YTlP2Se6 (P21), Cl substituting for Se (site 6 of 6), 4.17% Cl; DFT-r2SCAN; lattice constant a: 6.779 Å; lattice constant b: 7.580 Å; lattice constant c: 10.49 Å; mean distance from the doped site to its nearest neighbour: 2.726 Å; change in volume per atom: 0.173 %
B$_{2}$NP (Pmc2$_{1}$); DFT-r2SCAN; lattice constant a: 2.884 Å; lattice constant b: 5.033 Å; lattice constant c: 4.784 Å
MgZn6S3Te4 (Cm), I substituting for Te (site 3 of 4), 1 in 12; DFT-r2SCAN; lattice constant a: 17.96 Å; lattice constant b: 4.190 Å; lattice constant c: 10.11 Å; mean distance from the doped site to its 4 nearest neighbours: 2.863 Å; change in volume per atom: 1.145 %
LaRh$_{4}$Sn$_{6}$ (I$\bar{4}$2m), In incorporated on the Sn sublattice (site 1 of 2), 1 in 18; DFT-r2SCAN; lattice constant a: 7.016 Å; lattice constant c: 9.638 Å; mean distance from the doped site to its 4 nearest neighbours: 2.723 Å; change in volume per atom: -0.052 %